First-principles data

When the reaction Co(tmeda)Cl2* → Co(tmeda)Cl* + Cl* on Si-terminated CoSi2(111) precovered with 8.1 Cl per nm² (1.49 nm² cell, tmeda: tetramethylethylenediamine) is calculated with harmonic transition-state theory on RPBE//rev-vdW-DF2 (remark: the surface itself rearranges; the barrier may be far too high, as the path may not begin at the reactant's lowest pose; only an estimate, as no saddle converged; may be too fast, as any rise to the separated fragments isn't counted), the log10 of the forward rate constant in s⁻¹ (200 °C) is -13.3, the log10 of the forward rate constant in s⁻¹ (300 °C) is -8.8 and the log10 of the forward rate constant in s⁻¹ (400 °C) is -5.7. We ran harmonic transition-state theory on r2SCAN+rVV10//rev-vdW-DF2 on Al(CH3)2Cl2* → Al(CH3)2Cl* + Cl* on Al/Cu-terminated θ-CuAl2(101) (remark: the same calculation in rev-vdW-DF2 missed its lab check on barriers) and found that its log10 of the forward rate constant in s⁻¹ (200 °C) is 10.1, its log10 of the forward rate constant in s⁻¹ (300 °C) is 10.5, its log10 of the forward rate constant in s⁻¹ (400 °C) is 10.7 and its log10 of the backward rate constant in s⁻¹ (300 °C, per site at unit coverages) is 5.7. We ran harmonic transition-state theory on rev-vdW-DF2 on the reaction Zr(C2H4)CpCl2* → ZrCpCl2* + C2H4* on Al-terminated D023-ZrAl3(110) (remark: this method missed its lab check on barriers) and found that its log10 of the forward rate constant in s⁻¹ (200 °C) is 11.9, its log10 of the forward rate constant in s⁻¹ (300 °C) is 12.0, its log10 of the forward rate constant in s⁻¹ (400 °C) is 12.1 and its log10 of the backward rate constant in s⁻¹ (300 °C, per site at unit coverages) is 8.0. When the conversion of adsorbed CH3CH(CH3)OH to adsorbed CH3CH(CH3)O plus adsorbed hydrogen on Ru(0001) covered beforehand by 1.3 COD per nm² (1.59 nm² cell, cod: 1,5-cyclooctadiene) is calculated with harmonic transition-state theory on rev-vdW-DF2 (remark: this method missed its lab check on clean surfaces' barriers; may be too fast, as any rise to the separated fragments isn't counted), the log10 of the forward rate constant in s⁻¹ (200 °C) is 9.3, the log10 of the forward rate constant in s⁻¹ (300 °C) is 10.0 and the log10 of the forward rate constant in s⁻¹ (400 °C) is 10.4. We ran harmonic transition-state theory on RPBE//rev-vdW-DF2 on CH3CH(CH2)CH3 ligand loss, Al(CH3CH(CH2)CH3)Cl2* → AlCl2* + CH3CH(CH2)CH3*, on the Al/Ru-terminated (110) face of RuAl and found that its log10 of the forward rate constant in s⁻¹ (200 °C) is 8.2, its log10 of the forward rate constant in s⁻¹ (300 °C) is 9.1, its log10 of the forward rate constant in s⁻¹ (400 °C) is 9.7, its log10 of the backward rate constant in s⁻¹ (300 °C, per site at unit coverages) is 9.0 and its log10 of the reaction probability per collision from the gas (300 °C) is -1.2. When H elimination from adsorbed CH4 to adsorbed CH3 on Al-terminated Al3Ti(110) already carrying 8.6 CH3/nm² (cell cross-section 1.4 nm^2) is calculated with harmonic transition-state theory on r2SCAN+rVV10//rev-vdW-DF2 (remark: the same calculation in rev-vdW-DF2 missed its lab check on clean surfaces' barriers; the surface itself rearranges; the layer rearranges into a lower form than its reference; an adsorbed state may be short-lived; the layer has a lower arrangement that the search missed; counts from the reactant's rearranged layer; the top may be too high, as its layer is in a higher form than the reactant's; the layer is metastable), the log10 of the forward rate constant in s⁻¹ (200 °C) is -18.1, the log10 of the forward rate constant in s⁻¹ (300 °C) is -13.2 and the log10 of the forward rate constant in s⁻¹ (400 °C) is -9.8. We ran harmonic transition-state theory on RPBE//rev-vdW-DF2 on the reaction Mo(PhEt)2* → Mo(PhEt)* + PhEt* on Mo(110) precovered with 4.6 H per nm² (1.75 nm² cell, PhEt: ethylbenzene) (remark: the path may rise further; only an estimate, as no saddle converged; may be too fast, as any rise to the separated fragments isn't counted; the reactant is unbound in this method, so this means little) and found that its log10 of the forward rate constant in s⁻¹ (200 °C) is 0.0, its log10 of the forward rate constant in s⁻¹ (300 °C) is 2.1 and its log10 of the forward rate constant in s⁻¹ (400 °C) is 3.6. When the reaction Ir(EtCp)(cod)* → Ir(cod)* + (EtCp)* on Ir(211) precovered with 5.5 H per nm² (1.82 nm² cell, cod: 1,5-cyclooctadiene) is calculated with harmonic transition-state theory on RPBE//rev-vdW-DF2 (remark: an adsorbate's ring lies on the surface, and has nearly left its metal; the barrier may be far too high, as the path may not begin at the reactant's lowest pose; DFT didn't follow the whole path; may be too fast, as any rise to the separated fragments isn't counted; the reactant is unbound in this method, so this means little), the log10 of the forward rate constant in s⁻¹ (200 °C) is 9.1, the log10 of the forward rate constant in s⁻¹ (300 °C) is 10.3 and the log10 of the forward rate constant in s⁻¹ (400 °C) is 11.1. When the dissociation of adsorbed SiBr3I into adsorbed SiBr2I and Br on Mo/Si-terminated tetragonal MoSi2(110) is calculated with harmonic transition-state theory on RPBE//rev-vdW-DF2 (remark: the barrier may be too low, as DFT didn't follow the whole path), the log10 of the forward rate constant in s⁻¹ (200 °C) is 9.2, the log10 of the forward rate constant in s⁻¹ (300 °C) is 9.8, the log10 of the forward rate constant in s⁻¹ (400 °C) is 10.2, the log10 of the backward rate constant in s⁻¹ (300 °C, per site at unit coverages) is 3.2 and the log10 of the reaction probability per collision from the gas (300 °C) is 0.0. We ran harmonic transition-state theory on r2SCAN+rVV10//rev-vdW-DF2 on MoO2Br2* + Si* → MoO2Br* + SiBr* on Si-terminated Mo3Si(110) with a Si precoverage of 17.7 per nm² (cell cross-section 1.35 nm^2) (remark: the same calculation in rev-vdW-DF2 missed its lab check on clean surfaces' barriers; the surface itself rearranges; an adsorbed state may be short-lived; the layer rearranges into a higher form than its reference, and a lower one may exist; the search may have missed a lower arrangement of the layer; a lower path, on which other bonds change too, may exist; a lower minimum lies just before the saddle) and found that its log10 of the forward rate constant in s⁻¹ (200 °C, per site at unit coverages) is 8.6, its log10 of the forward rate constant in s⁻¹ (300 °C, per site at unit coverages) is 9.3 and its log10 of the forward rate constant in s⁻¹ (400 °C, per site at unit coverages) is 9.7. When the SiFI2* → SiFI* + I* elementary reaction on Si-terminated ZrSi2 ((021) facet, axes c < a < b) is calculated with harmonic transition-state theory on rev-vdW-DF2 (remark: this method missed its lab check on barriers), the log10 of the forward rate constant in s⁻¹ (200 °C) is 10.7, the log10 of the forward rate constant in s⁻¹ (300 °C) is 11.1, the log10 of the forward rate constant in s⁻¹ (400 °C) is 11.3 and the log10 of the backward rate constant in s⁻¹ (300 °C, per site at unit coverages) is 2.7. We ran harmonic transition-state theory on rev-vdW-DF2 on the reaction SiI3OCH3* → SiI2OCH3* + I* on Si-terminated HfSi(210) (axes b < c < a) (remark: this method missed its lab check on barriers; an adsorbate has partly split; it probably has a faster way to split) and found that its log10 of the forward rate constant in s⁻¹ (200 °C) is 11.7, its log10 of the forward rate constant in s⁻¹ (300 °C) is 11.8 and its log10 of the forward rate constant in s⁻¹ (400 °C) is 11.9. When HI* dissociation into H* and I* on Cl-precovered, Si-terminated tetragonal WSi2(112) (4.8 Cl/nm²) (cell cross-section 1.24 nm^2) is calculated with harmonic transition-state theory on RPBE//rev-vdW-DF2 (remark: the reactant is unbound in this method, so this means little), the log10 of the forward rate constant in s⁻¹ (200 °C) is 7.5, the log10 of the forward rate constant in s⁻¹ (300 °C) is 8.3 and the log10 of the forward rate constant in s⁻¹ (400 °C) is 8.9. We ran harmonic transition-state theory on optB88-vdW//rev-vdW-DF2 on the reaction Rh(MeCp)(chd)* → Rh(chd)* + (MeCp)* on Rh(211) precovered with 11.2 H per nm² (1.78 nm² cell, chd: 1,3-cyclohexadiene) (remark: the same calculation in rev-vdW-DF2 missed its lab check on clean surfaces' barriers; an adsorbate's ring lies on the surface, and has nearly left its metal; may be too fast, as any rise to the separated fragments isn't counted) and found that its log10 of the forward rate constant in s⁻¹ (200 °C) is 11.5, its log10 of the forward rate constant in s⁻¹ (300 °C) is 11.8 and its log10 of the forward rate constant in s⁻¹ (400 °C) is 12.0. We ran harmonic transition-state theory on RPBE//rev-vdW-DF2 on the reaction Al(CH3CH(CH2)CH3)(EtCp)* → Al(CH3CH(CH2)CH3)* + (EtCp)* on Al-terminated Ni2Al3(10-11) (remark: an adsorbate's ring lies on the surface, and has nearly left its metal; no saddle, as the path falls straight to the products) and found that its log10 of the forward rate constant in s⁻¹ (200 °C) is 12.3, its log10 of the forward rate constant in s⁻¹ (300 °C) is 12.4 and its log10 of the forward rate constant in s⁻¹ (400 °C) is 12.5. We ran harmonic transition-state theory on RPBE//rev-vdW-DF2 on the reaction AlH(CH3)2* → AlH(CH3)* + CH3* on Al/Rh-terminated RhAl(110) precovered with 5.9 Cl per nm² (cell cross-section 1.01 nm^2) (remark: a bond is so stretched that an adsorbate may be little more than its pieces; the layer rearranges into a higher form than its reference, and a lower one may exist; it may split as it lands; no saddle, and the path may rise further) and found that its log10 of the forward rate constant in s⁻¹ (200 °C) is 8.2, its log10 of the forward rate constant in s⁻¹ (300 °C) is 9.0 and its log10 of the forward rate constant in s⁻¹ (400 °C) is 9.5. When the reaction HiPr-amd* → iPr-amd* + H* on Al-terminated NiAl(100) (HiPr-amd: N,N'-diisopropylacetamidine, iPr-amd: N,N'-diisopropylacetamidinate) is calculated with harmonic transition-state theory on RPBE//rev-vdW-DF2, the log10 of the forward rate constant in s⁻¹ (200 °C) is 4.6, the log10 of the forward rate constant in s⁻¹ (300 °C) is 6.2, the log10 of the forward rate constant in s⁻¹ (400 °C) is 7.4, the log10 of the backward rate constant in s⁻¹ (300 °C, per site at unit coverages) is -3.6 and the log10 of the reaction probability per collision from the gas (300 °C) is -8.4. When the splitting of surface-bound SiH3N(CH3)2 into surface-bound SiH2N(CH3)2 and H on the Ni/Si-terminated (111) face of NiSi already carrying 2.6 PF3 adsorbates per square nanometer (cell cross-section 1.16 nm^2) is calculated with harmonic transition-state theory on optB88-vdW//rev-vdW-DF2 (remark: the same calculation in rev-vdW-DF2 missed its lab check on clean surfaces' barriers; the layer rearranges into a higher form than its reference, and a lower one may exist; an adsorbed state may be short-lived; the saddle has no imaginary mode on a rigid slab; may be too fast, as any rise to the separated fragments isn't counted), the log10 of the forward rate constant in s⁻¹ (200 °C) is 7.7, the log10 of the forward rate constant in s⁻¹ (300 °C) is 8.6 and the log10 of the forward rate constant in s⁻¹ (400 °C) is 9.2. When the dissociation step Mo(PF3)6(ad) → Mo(PF3)5(ad) + PF3(ad) on β-Mo2N(001) with mixed Mo/N termination is calculated with harmonic transition-state theory on optB88-vdW//rev-vdW-DF2 (remark: the same calculation in rev-vdW-DF2 missed its lab check on barriers; a lower path, on which other bonds change too, may exist; only an estimate, as no saddle converged; further bonds break past the saddle), the log10 of the forward rate constant in s⁻¹ (200 °C) is 5.3, the log10 of the forward rate constant in s⁻¹ (300 °C) is 6.4, the log10 of the forward rate constant in s⁻¹ (400 °C) is 7.2, the log10 of the backward rate constant in s⁻¹ (300 °C, per site at unit coverages) is -13.0 and the log10 of the reaction probability per collision from the gas (300 °C) is -4.3. We ran harmonic transition-state theory on optB88-vdW//rev-vdW-DF2 on dissociation of adsorbed Si3H8 into adsorbed SiH3SiH2SiH2 and adsorbed H on Ni-terminated δ-Ni2Si(100), axes ordered b < a < c, at a PF3 precoverage of 2.9 nm⁻² (cell cross-section 1.05 nm^2) (remark: the same calculation in rev-vdW-DF2 missed its lab check on clean surfaces' barriers; the layer rearranges into a higher form than its reference, and a lower one may exist; an adsorbate has partly split; it may split as it lands) and found that its log10 of the forward rate constant in s⁻¹ (200 °C) is 12.6, its log10 of the forward rate constant in s⁻¹ (300 °C) is 12.7 and its log10 of the forward rate constant in s⁻¹ (400 °C) is 12.8. When CH2NCH* → CHNCH* + H* on Pt(111) is calculated with harmonic transition-state theory on rev-vdW-DF2 (remark: this method missed its lab check on barriers), the log10 of the forward rate constant in s⁻¹ (200 °C) is 6.0, the log10 of the forward rate constant in s⁻¹ (300 °C) is 7.3, the log10 of the forward rate constant in s⁻¹ (400 °C) is 8.2 and the log10 of the backward rate constant in s⁻¹ (300 °C, per site at unit coverages) is 7.0. We ran harmonic transition-state theory on rev-vdW-DF2 on the reaction Ni(CH2CHCH2)(Cp)* → Ni(CH2CHCH2)* + (Cp)* on Si-terminated NiSi2(111) precovered with 5.2 I per nm² (cell cross-section 1.15 nm^2) (remark: this method missed its lab check on clean surfaces' barriers; DFT didn't follow the whole path; may be too fast, as any rise to the separated fragments isn't counted) and found that its log10 of the forward rate constant in s⁻¹ (200 °C) is 2.6, its log10 of the forward rate constant in s⁻¹ (300 °C) is 4.4 and its log10 of the forward rate constant in s⁻¹ (400 °C) is 5.7. We ran harmonic transition-state theory on r2SCAN+rVV10//rev-vdW-DF2 on the reaction HfCp2(NH)Cl* → Hf(HCl)Cp2N* on Hf/N-terminated HfN(100) (remark: the same calculation in rev-vdW-DF2 missed its lab check on barriers; the barrier may be far too high, as the path may not begin at the reactant's lowest pose; the path's real top is probably higher; probably too high; only an estimate, as no saddle converged; a reactant or product has no intact minimum) and found that its log10 of the forward rate constant in s⁻¹ (200 °C) is -27.1, its log10 of the forward rate constant in s⁻¹ (300 °C) is -19.6 and its log10 of the forward rate constant in s⁻¹ (400 °C) is -14.4. We ran harmonic transition-state theory on r2SCAN+rVV10//rev-vdW-DF2 on the reaction TaCp2* + H* → Ta(Cp)* + CpH* on N-terminated ε-TaN(10-11) (remark: the same calculation in rev-vdW-DF2 missed its lab check on barriers; the barrier may be far too high, as the path may not begin at the reactant's lowest pose) and found that its log10 of the forward rate constant in s⁻¹ (200 °C, per site at unit coverages) is -21.1, its log10 of the forward rate constant in s⁻¹ (300 °C, per site at unit coverages) is -14.8, its log10 of the forward rate constant in s⁻¹ (400 °C, per site at unit coverages) is -10.5 and its log10 of the backward rate constant in s⁻¹ (300 °C, per site at unit coverages) is -11.6. We ran harmonic transition-state theory on r2SCAN+rVV10//rev-vdW-DF2 on the reaction Cu(P(CH3)3)(Cp)* → Cu(cyclo[CCHCHCHCH])(P(CH3)3)* + H* on Al/Cu-terminated η2-CuAl(001) (axes b < c < a) (remark: the same calculation in rev-vdW-DF2 missed its lab check on barriers) and found that its log10 of the forward rate constant in s⁻¹ (200 °C) is 2.7, its log10 of the forward rate constant in s⁻¹ (300 °C) is 4.5, its log10 of the forward rate constant in s⁻¹ (400 °C) is 5.9, its log10 of the backward rate constant in s⁻¹ (300 °C, per site at unit coverages) is 0.0 and its log10 of the reaction probability per collision from the gas (300 °C) is 0.0. We ran harmonic transition-state theory on RPBE//rev-vdW-DF2 on the NiCl2 + Al → AlCl + NiCl reaction with all species adsorbed on Ni(111) (remark: the saddle is only one stage's, and another may be higher; a lower minimum lies just before the saddle; DFT didn't follow the whole path) and found that its log10 of the forward rate constant in s⁻¹ (200 °C, per site at unit coverages) is 13.0, its log10 of the forward rate constant in s⁻¹ (300 °C, per site at unit coverages) is 13.1 and its log10 of the forward rate constant in s⁻¹ (400 °C, per site at unit coverages) is 13.1. We ran harmonic transition-state theory on rev-vdW-DF2 on the reaction CuO(iPr-amd)* → CuO* + iPr-amd* on Cu(111) (iPr-amd: N,N'-diisopropylacetamidinate) (remark: this method missed its lab check on barriers; the saddle has no imaginary mode on a rigid slab) and found that its log10 of the forward rate constant in s⁻¹ (200 °C) is 3.6, its log10 of the forward rate constant in s⁻¹ (300 °C) is 5.2, its log10 of the forward rate constant in s⁻¹ (400 °C) is 6.3 and its log10 of the backward rate constant in s⁻¹ (300 °C, per site at unit coverages) is 11.2. We ran harmonic transition-state theory on optB88-vdW//rev-vdW-DF2 on the reaction H2* → 2 H* on Co/Si-terminated CoSi(100) precovered with 13.7 Si per nm² (cell cross-section 1.17 nm^2) (remark: the same calculation in rev-vdW-DF2 missed its lab check on clean surfaces' barriers) and found that its log10 of the forward rate constant in s⁻¹ (200 °C) is 2.9, its log10 of the forward rate constant in s⁻¹ (300 °C) is 4.0, its log10 of the forward rate constant in s⁻¹ (400 °C) is 4.7, its log10 of the backward rate constant in s⁻¹ (300 °C, per site at unit coverages) is -0.7 and its log10 of the reaction probability per collision from the gas (300 °C) is -7.1. We ran harmonic transition-state theory on optB88-vdW//rev-vdW-DF2 on the reaction Ir(Me-amd)(CO)* → Ir(Me-amd)* + CO* on Si-terminated IrSi(011) (axes b < a < c) precovered with 15.3 Si per nm² (1.57 nm² cell, Me-amd: N,N'-dimethylacetamidinate) (remark: the same calculation in rev-vdW-DF2 missed its lab check on clean surfaces' barriers; the surface itself rearranges; the layer is metastable) and found that its log10 of the forward rate constant in s⁻¹ (200 °C) is 4.6, its log10 of the forward rate constant in s⁻¹ (300 °C) is 6.2 and its log10 of the forward rate constant in s⁻¹ (400 °C) is 7.4. We ran harmonic transition-state theory on r2SCAN+rVV10//rev-vdW-DF2 on RuF5(ad) → RuF4(ad) + F(ad) on RuSi(110) (CsCl prototype, Ru/Si-terminated) with N(CH3)2 precoverage 3.1 nm⁻² (cell cross-section 0.97 nm^2) (remark: the same calculation in rev-vdW-DF2 missed its lab check on clean surfaces' barriers; an adsorbed state may be short-lived; the saddle has no imaginary mode on a rigid slab; may be too fast, as any rise to the separated fragments isn't counted) and found that its log10 of the forward rate constant in s⁻¹ (200 °C) is 11.6, its log10 of the forward rate constant in s⁻¹ (300 °C) is 11.8 and its log10 of the forward rate constant in s⁻¹ (400 °C) is 12.0. We ran harmonic transition-state theory on optB88-vdW//rev-vdW-DF2 on the reaction Ti(CH3)(NH3)Cp2* → Ti(CH3)Cp2* + NH3* on N/Ti-terminated TiN(100) (remark: the same calculation in rev-vdW-DF2 missed its lab check on barriers) and found that its log10 of the forward rate constant in s⁻¹ (200 °C) is 10.2, its log10 of the forward rate constant in s⁻¹ (300 °C) is 10.8, its log10 of the forward rate constant in s⁻¹ (400 °C) is 11.2 and its log10 of the backward rate constant in s⁻¹ (300 °C, per site at unit coverages) is 1.5. We ran harmonic transition-state theory on rev-vdW-DF2 on the reaction CO* → C* + O* on Si-terminated NbSi2(10-12) precovered with 11.7 O per nm² (1.53 nm² cell) (remark: this method missed its lab check on clean surfaces' barriers; the surface itself rearranges; the layer rearranges into a higher form than its reference, and a lower one may exist; the layer has a lower arrangement that the search missed; may include a further rebuilding of the surface) and found that its log10 of the forward rate constant in s⁻¹ (200 °C) is 8.6, its log10 of the forward rate constant in s⁻¹ (300 °C) is 9.1 and its log10 of the forward rate constant in s⁻¹ (400 °C) is 9.5.